DFT results

We ran r2SCAN+rVV10//rev-vdW-DF2 on Si3H8* on Co/Si-terminated CoSi(100) precovered with 3.4 CO/nm² (supercell area of 1.17 nm²) (remark: the same calculation in rev-vdW-DF2 missed its lab check on clean surfaces; it may split as it lands; the slab's lower magnetic state isn't used) and found that its adsorption energy ΔE_ads (exothermic negative) is -2.83 eV.

We ran r2SCAN+rVV10 on acetylacetone (enol) adsorbed on α-cristobalite SiO2(101) with 4.9 OCH3 per nm² (associative (non-dissociative) adsorption at 0.61 nm⁻²) (remark: not checked against measurements; distant slab atoms move, so it may depend on the cell's size) and found that its adsorbate binding energy E_b (more negative = stronger binding) is -0.48 eV.

When Mo(N(CH3)2)4 adsorbed on Mo(321) precovered with 10.8 NH per nm² (1.67 nm² cell) is calculated with rev-vdW-DF2 (remark: this method missed its lab check on clean surfaces), the adsorption energy ΔE_ads (exothermic negative) is -0.67 eV.

When HCOOH on O/Ru(0001) at an O precoverage of 9.8 atoms/nm² (supercell area of 1.02 nm²) is calculated with rev-vdW-DF2 (remark: this method missed its lab check on clean surfaces), the adsorption energy ΔE_ads (exothermic negative) is -0.92 eV and the adsorption energy difference from the bare surface (positive if weaker) is -0.08 eV.

When RhCl3 adsorbed on the Rh(100) surface is calculated with r2SCAN+rVV10//rev-vdW-DF2 (remark: the same calculation in rev-vdW-DF2 missed its lab check; a pose with a barely broken bond is lower; some starts fell apart, so it may be short-lived), the adsorption energy ΔE_ads (exothermic negative) is -5.62 eV and the energy of formation from Rh(s), HCl(g) and H2(g) is -3.01 eV.

We ran optB88-vdW//rev-vdW-DF2 on HCN adsorbed on Si-terminated Mo3Si(110) precovered with 11.8 N per nm² (1.35 nm² cell) (remark: the same calculation in rev-vdW-DF2 missed its lab check on clean surfaces; the surface itself rearranges; the layer rearranges into a higher form than its reference, and a lower one may exist; the layer has a lower arrangement that the search missed; may include a further rebuilding of the surface) and found that its adsorption energy ΔE_ads (exothermic negative) is -1.36 eV and its adsorption energy difference from the bare surface (positive if weaker) is 0.08 eV.

When cyclo[CH(SiH3)CHCHCHCH] adsorbed on Si/Ti-terminated Ti5Si3(0001) is calculated with RPBE//rev-vdW-DF2 (remark: the same calculation in rev-vdW-DF2 missed its lab check; the program warned about an electronic state; some starts fell apart, so it may be short-lived), the adsorption energy ΔE_ads (exothermic negative) is -1.64 eV and the formation energy E_f with respect to gaseous SiH4, CH4 and H2 is 5.04 eV.

We ran HSE06-D3//r2SCAN+rVV10 on ClF3 on the GaN(0001) surface with 3/4 ML OH and 1/4 ML H2O on the top Ga atoms (associative (non-dissociative) adsorption at 0.95 nm⁻²) (remark: not checked against measurements; the slab has an unscreened polarization field; the surface is metastable, as it has a lower form; at best metastable, as a reacted form is lower in r2SCAN+rVV10) and found that its adsorbate binding energy E_b (more negative = stronger binding) is -0.71 eV.

When atomic N adsorbed on AlN(10-10), with one F on each top Al and one H on each top N (adsorbate density 1.08 nm^-2) is calculated with rev-vdW-DF2//r2SCAN+rVV10 (remark: not checked against measurements; a bond of the surface opens), the adsorbate binding energy E_b (more negative = stronger binding) is -2.22 eV and the energy of adsorption from half an isolated N2 molecule is 2.93 eV.

We ran rev-vdW-DF2 on CH3CCH* on Al/Ni-terminated NiAl(110) precovered with 5.3 Al(CH3)/nm² (supercell area of 0.94 nm²) (remark: this method missed its lab check on clean surfaces) and found that its adsorption energy ΔE_ads (exothermic negative) is -1.77 eV and its adsorption energy difference from the bare surface (positive if weaker) is 0.23 eV.

When O3 adsorbed on InP(100)-(2×2), ending in P dimers with one H each (coverage 0.72 per nm², intact) is calculated with ωB97M-V//r2SCAN+rVV10 (remark: not checked against measurements; at best metastable, as a reacted form is lower in r2SCAN+rVV10; a bond of the surface opens), the adsorbate binding energy E_b (more negative = stronger binding) is -3.02 eV.

When adsorbed TiF4 on the silicon-terminated (111) surface of C54-phase TiSi2 already bearing 13.2 fluorine adatoms per square nanometer (supercell area of 1.36 nm²) is calculated with optB88-vdW//rev-vdW-DF2 (remark: the same calculation in rev-vdW-DF2 missed its lab check on clean surfaces; the surface itself rearranges; the layer rearranges into a lower form than its reference; an adsorbed state may be short-lived; the layer has a lower arrangement that the search missed; the search may have missed a lower arrangement of the layer; may include a further rebuilding of the surface; the layer is metastable), the adsorption energy ΔE_ads (exothermic negative) is -0.46 eV and the adsorption energy difference from the bare surface (positive if weaker) is -0.15 eV.

We ran r2SCAN+rVV10//rev-vdW-DF2 on CH3CH2I adsorbed on the MeCp-precovered Ir(111) surface (1.9 MeCp/nm²) (supercell area of 1.61 nm²) (remark: the same calculation in rev-vdW-DF2 missed its lab check on clean surfaces) and found that its adsorption energy ΔE_ads (exothermic negative) is -1.15 eV.

When TaCl5 adsorbed on hydroxylated wurtzite ZnO(0001), with 5.6 bridging OH per nm² (coverage 0.92 per nm², intact) is calculated with r2SCAN+rVV10 (remark: not checked against measurements; the slab has an unscreened polarization field; at best metastable, as a reacted form is lower in r2SCAN+rVV10; a bond of the surface opens), the adsorbate binding energy E_b (more negative = stronger binding) is -4.15 eV.

We ran rev-vdW-DF2 on CoCl2 adsorbed on Al/Co-terminated CoAl(110) precovered with 17.6 Co per nm² (0.91 nm² cell) (remark: this method missed its lab check on clean surfaces; it may split as it lands) and found that its adsorption energy ΔE_ads (exothermic negative) is -3.93 eV.

When SiH2(NHtBu)2 adsorbed on Si0.5Ge0.5(100), with OH on each dimer's Si and H on its Ge, on alternate sides of the row (associative (non-dissociative) adsorption at 0.41 nm⁻²) is calculated with RPBE-D3//r2SCAN+rVV10 (remark: not checked against measurements; one random arrangement of the alloy), the adsorbate binding energy E_b (more negative = stronger binding) is -0.97 eV.

When EtSH adsorbed on Si(111), with one F on each top Si atom (associative (non-dissociative) adsorption at 0.87 nm⁻²) is calculated with ωB97M-V//r2SCAN+rVV10 (remark: not checked against measurements; an idealized termination), the adsorbate binding energy E_b (more negative = stronger binding) is -0.33 eV.

We ran RPBE-D3//r2SCAN+rVV10 on CF2 on fluorinated anatase TiO2(001) exposing 4.7 terminal F per 100 Å² (associative (non-dissociative) adsorption at 0.78 nm⁻²) (remark: not checked against measurements; distant slab atoms move, so it may depend on the cell's size; the real surface's reconstruction is left out; at best metastable, as a reacted form is lower in r2SCAN+rVV10) and found that its adsorbate binding energy E_b (more negative = stronger binding) is -0.73 eV.

We ran HSE06-D3//r2SCAN+rVV10 on the HCHO/monoclinic ZrO2(-111) adsorption system, bare surface (associative (non-dissociative) adsorption at 0.75 nm⁻²) (remark: a bond of the surface opens) and found that its adsorbate binding energy E_b (more negative = stronger binding) is -1.96 eV.

When SiHF3 adsorbed on the Co/Si-terminated CoSi2(110) surface is calculated with RPBE//rev-vdW-DF2 (remark: the same calculation in rev-vdW-DF2 missed its lab check), the adsorption energy ΔE_ads (exothermic negative) is 0.07 eV and the formation energy E_f with respect to gaseous HF, SiH4 and H2 is -3.45 eV.

We ran HSE06-D3//r2SCAN+rVV10 on hexafluoroacetylacetone (enol) adsorbed on bare β-Si3N4(0001) (associative (non-dissociative) adsorption at 0.67 nm⁻²) (remark: not checked against measurements; the surface is metastable, as it has a lower form; at best metastable, as a reacted form is lower in r2SCAN+rVV10) and found that its adsorbate binding energy E_b (more negative = stronger binding) is -6.19 eV.

When SiHCl3(ads) on NiSi2(111) with Si termination and a precoverage of 15.6 Si/nm² (supercell area of 1.15 nm²) is calculated with RPBE//rev-vdW-DF2 (remark: the same calculation in rev-vdW-DF2 missed its lab check on clean surfaces), the adsorption energy ΔE_ads (exothermic negative) is 0.24 eV and the adsorption energy difference from the bare surface (positive if weaker) is 0.01 eV.

When H2O2 adsorbed on the Pt(111) surface is calculated with r2SCAN+rVV10//rev-vdW-DF2 (remark: the same calculation in rev-vdW-DF2 missed its lab check; some starts fell apart, so it may be short-lived), the adsorption energy ΔE_ads (exothermic negative) is -0.66 eV and the formation energy (reference species: H2O(g), H2(g)) is 2.97 eV.

When SiH4 adsorbed on Si-terminated tetragonal WSi2(112) precovered with 18.5 W per nm² (1.24 nm² cell) is calculated with optB88-vdW//rev-vdW-DF2 (remark: the same calculation in rev-vdW-DF2 missed its lab check on clean surfaces; an adsorbed state may be short-lived; it may split as it lands; the layer is metastable), the adsorption energy ΔE_ads (exothermic negative) is -2.67 eV.

When Ta(CH3)3Cl2 on Al-terminated Al3Ta(110) with 17.2 H atoms per nm² preadsorbed (supercell area of 1.4 nm²) is calculated with optB88-vdW//rev-vdW-DF2 (remark: the same calculation in rev-vdW-DF2 missed its lab check on clean surfaces; the surface itself rearranges; the layer rearranges into a higher form than its reference, and a lower one may exist; the search may have missed a lower arrangement of the layer; may include a further rebuilding of the surface), the adsorption energy ΔE_ads (exothermic negative) is -0.77 eV and the adsorption energy difference from the bare surface (positive if weaker) is -0.11 eV.

When CF4 adsorbed on aminated monoclinic HfO2(001), with 3.8 bridging NH2 and 3.8 bridging OH per nm² (coverage 0.95 per nm², intact) is calculated with r2SCAN+rVV10 (remark: not checked against measurements; the surface is metastable, as it has a lower form), the adsorbate binding energy E_b (more negative = stronger binding) is -0.31 eV.

We ran rev-vdW-DF2//r2SCAN+rVV10 on SiMe3(NMe2) adsorbed on a free monolayer of MoSe2 (associative (non-dissociative) adsorption at 0.66 nm⁻²) (remark: not checked against measurements) and found that its adsorbate binding energy E_b (more negative = stronger binding) is -0.51 eV.

We ran vdW-DF2 on Ti(NMe2)4 (TDMAT) adsorbed on the pristine Ta(110) surface (associative (non-dissociative) adsorption at 0.81 nm⁻²) (remark: the same calculation in r2SCAN+rVV10 missed its lab check) and found that its adsorbate binding energy E_b (more negative = stronger binding) is -1.55 eV.

When InMe3 adsorbed on hydroxylated MgO(111), with 13.1 bridging OH per nm² (associative (non-dissociative) adsorption at 1.09 nm⁻²) is calculated with r2SCAN+rVV10 (remark: not checked against measurements), the adsorbate binding energy E_b (more negative = stronger binding) is -1.16 eV.

We ran r2SCAN+rVV10//rev-vdW-DF2 on Si2Cl6(ads) on TaSi2(10-12) with Si termination and a precoverage of 11.8 Si/nm² (supercell area of 1.53 nm²) (remark: the same calculation in rev-vdW-DF2 missed its lab check on clean surfaces) and found that its adsorption energy ΔE_ads (exothermic negative) is -0.67 eV and its adsorption energy difference from the bare surface (positive if weaker) is -0.12 eV.

When GeH4-adsorbed hydroxylated bixbyite In2O3 (111) surface, 3.4 bridging OH groups/nm² (associative (non-dissociative) adsorption at 0.56 nm⁻²) is calculated with r2SCAN+rVV10 (remark: not checked against measurements), the adsorbate binding energy E_b (more negative = stronger binding) is -0.41 eV.

When Al(CH3)3 adsorbed on Al-terminated RuAl(100) precovered with 11.2 CO per nm² (1.07 nm² cell) is calculated with optB88-vdW//rev-vdW-DF2 (remark: the same calculation in rev-vdW-DF2 missed its lab check on clean surfaces; it may split as it lands), the adsorption energy ΔE_ads (exothermic negative) is -0.46 eV.